Tl(10-10)/monolayer MoSe2 / r2SCAN+rVV10 with HSE06 band edges (remark: this method failed a lab check: a barrier's change between two contacts, against spectra) / ΦBn: 0.398 eV / ΦBp: 1.41 eV
GaGeO3 [P-31m] / DFT-r2SCAN / E_form: -1.8 eV atom⁻¹
LaSr2Si4 [Immm], partner: sapphire(0001) / DFT-r2SCAN / r2SCAN work of adhesion Wad to α-Al₂O₃(0001): 1.41 J/m^2
junction between Ga0.9375Al0.0625N and Al0.75In0.25N, strained to GaN (0001) / HSE06+SOC / calculated band gap Eg of Ga0.9375Al0.0625N: 3.35 eV
NbN(100) (Fm-3m) deposited on LaTaO4(001) (P21/c) / r2SCAN+rVV10 (remark: this method failed a lab check: work of separation) / W_sep: 1.11 J/m^2
Mo(110) on top of scheelite-type CaWO4(001) / r2SCAN+rVV10 / interfacial distance: 1.69 Å
Ni3MnGe2(0001) slab [P63/mmc] / DFT-r2SCAN / work function: 4.7 eV
SrMg2Sb2(0001) (P-3m1)/BaZrO3(110) (Pm-3m) / r2SCAN+rVV10 with HSE06 band edges / valence-band offset (SrMg2Sb2 minus BaZrO3): 3.60 eV / conduction-band offset (SrMg2Sb2 minus BaZrO3): 0.217 eV
R-3m Bi2Se3(0001) on I4/mcm CsN3(110) / r2SCAN+rVV10 with HSE06 band edges / valence-band offset (Bi2Se3 minus CsN3): -0.841 eV / conduction-band offset (Bi2Se3 minus CsN3): -6.02 eV
RuSe2(100) (Pa-3)/InN(11-20) (P63mc) / r2SCAN+rVV10 with HSE06 band edges / valence-band offset (RuSe2 minus InN): 0.306 eV / conduction-band offset (RuSe2 minus InN): 0.848 eV
PbTiO3(100) (P4mm) deposited on Sr3GaN3(10-11) (P63/m) / r2SCAN+rVV10 / W_sep: 1.62 J/m^2 / shortest interfacial contact distance: 1.80 Å / interface dipole potential step ΔV: 2.50 eV
P63/mmc Zr(10-11) on Imm2 Cu2GeTe3(010) / r2SCAN+rVV10 / W_sep: 2.42 J/m^2 / shortest interfacial contact distance: 2.71 Å / contact potential: -0.781 eV
In0.875Al0.0625Ga0.0625As/InAs0.3125P0.6875 on InP(001) / HSE06+SOC / conduction-band offset (InAs0.3125P0.6875 minus In0.875Al0.0625Ga0.0625As): 0.229 eV / valence-band offset (In0.875Al0.0625Ga0.0625As minus InAs0.3125P0.6875): 0.307 eV / calculated band gap Eg of In0.875Al0.0625Ga0.0625As: 0.483 eV / calculated band gap Eg of InAs0.3125P0.6875: 1.02 eV
NbSi2(10-11) (P6222) deposited on SrZnF4(112) (I41/a) / r2SCAN+rVV10 / shortest interfacial contact distance: 1.79 Å / interface dipole potential step ΔV: 0.339 eV
SrNb2O6(010) (P21/c) deposited on YNiSb(110) (F-43m) / r2SCAN+rVV10 / W_sep: 1.16 J/m^2 / shortest interfacial contact distance: 2.03 Å / interface dipole potential step ΔV: -0.184 eV
WTe2(001) (Pmn21) deposited on BeSe(111)A (F-43m), coincidence cell 2 / r2SCAN+rVV10 / shortest interfacial contact distance: 2.63 Å / interface dipole potential step ΔV: -0.558 eV
D03-ordered AlFe3(331) slab / DFT-r2SCAN / E_surf: 2.3 J/m^2
LaCu2(10-11) (P6/mmm) deposited on KF(100) (Fm-3m) / r2SCAN+rVV10 / shortest interfacial contact distance: 2.60 Å / interface dipole potential step ΔV: 2.91 eV
Pmc21 AlInN2(010) [wurtzite (10-10)] on P-3m1 MgCl2(0001) / r2SCAN+rVV10 / W_sep: 0.310 J/m^2 / shortest interfacial contact distance: 3.36 Å / interface dipole potential step ΔV: 0.378 eV
monolayer WSe2 on Zn(10-10) / r2SCAN+rVV10 with HSE06 band edges (remark: this method failed a lab check: a barrier's change between two contacts, against spectra) / ΦBn: 0.880 eV / ΦBp: 0.870 eV
F-43m TiPtSn(110) on F-43m BP(110) / r2SCAN+rVV10 / W_sep: 2.39 J/m^2 / shortest interfacial contact distance: 2.32 Å / interface dipole potential step ΔV: -1.10 eV
LaZn(110) (Pm-3m) deposited on SiSe2(110) (Ibam), coincidence cell 2 / r2SCAN+rVV10 / shortest interfacial contact distance: 2.54 Å / interface dipole potential step ΔV: -1.08 eV
NbAs2(001) (C2/m) deposited on SrCN2(01-12) (R-3m) / r2SCAN+rVV10 / shortest interfacial contact distance: 2.17 Å / interface dipole potential step ΔV: 2.25 eV
amorphous La0.5Si0.5O1.27N0.32 on GaN / r2SCAN with hybrid band edges (remark: a learned potential made the glass; this method failed a lab check: barrier for electrons) / conduction band offset (CBO, La0.5Si0.5O1.27N0.32 minus GaN): 2.55 eV
BaTiO3(010) (Amm2) deposited on ZnS(100) (F-43m) / r2SCAN+rVV10 / W_sep: 1.26 J/m^2 / shortest interfacial contact distance: 1.91 Å / interface dipole potential step ΔV: -2.01 eV
bilayer BiSbTe3 / r2SCAN+rVV10 / kn: 34.0 GPa/nm / tangential interface stiffness (Kt): 17.2 GPa/nm / z_min(upper-layer nuclei) − z_max(lower-layer nuclei): 2.99 Å
GeO2(10-10) (P3121)/SiO2(101) (P41212), coincidence cell 2 / r2SCAN+rVV10 with HSE06 band edges / valence-band offset (GeO2 minus SiO2): -0.0698 eV / conduction-band offset (GeO2 minus SiO2): -2.19 eV
Cu2GeS3(010) (Cc) deposited on LiC(011) (Immm) / r2SCAN+rVV10 / W_sep: 0.907 J/m^2 / shortest interfacial contact distance: 1.92 Å / interface dipole potential step ΔV: 2.62 eV
Cu(100) (Fm-3m) deposited on Sr2GeSe4(010) (Ama2) / r2SCAN+rVV10 / shortest interfacial contact distance: 2.44 Å / interface dipole potential step ΔV: 1.68 eV
Mo3Ga(100) (Pm-3n) deposited on NiSi(001) (Pnma) / r2SCAN+rVV10 / W_sep: 4.43 J/m^2 / shortest interfacial contact distance: 2.41 Å / contact potential: -0.402 eV
HoMg(110) (Pm-3m) deposited on Ta(110) (Im-3m) / r2SCAN+rVV10 / W_sep: 3.06 J/m^2 / shortest interfacial contact distance: 3.00 Å / contact potential: -1.23 eV
Al4C3(0001) (R-3m)/BP(110) (F-43m), coincidence cell 3 / r2SCAN+rVV10 with HSE06 band edges / valence-band offset (Al4C3 minus BP): 0.387 eV / conduction-band offset (Al4C3 minus BP): 0.580 eV